DFT results

[GGA-PBEsol] Al₃CoIr₂ (P3̄m1, no. 164): frequency of the lowest Γ-point optical mode (negative values denote imaginary frequencies) = 144.2 1/cm, e-ph resistivity at 300 K (I ∥ ab) = 4.659 micro-ohm cm, ρ_c (phonon-limited, 300 K) = 4.600 micro-ohm cm, λ = 0.097, electron mean free path (EMFP) at 300 K = 68.86 nm
[DFT-LDA] V10InGa (C2/m) (remark: doubtful: it includes the strain energy of another functional's geometry): enthalpy of formation = -0.02 eV atom⁻¹
[r2SCAN meta-GGA] monoclinic NiP₂ (C2/c, no. 15): computed energy band gap = 0.51 eV; vs experiment: optical gap = 0.73 eV (300 K, direct)
[DFT-LDA] AlRhCuNb (P4mm, no. 99): density of states N(E) averaged over approximately E_F ± 0.2 eV = 0.636 states/eV per atom, average electron speed at the Fermi level = 3.938 10⁵ m/s